formula & symmetry & method & remark & E$_{mix}$ (ref. LiNbO$_{3}$ and LiTaO$_{3}$, both C2/m) [meV/atom] \\
\hline
ordered LiTa$_{0.5}$Nb$_{0.5}$O$_{3}$ & No. 5 & r2SCAN & doubtful: the cell and its end members may not have kept one structure & 0.765 \\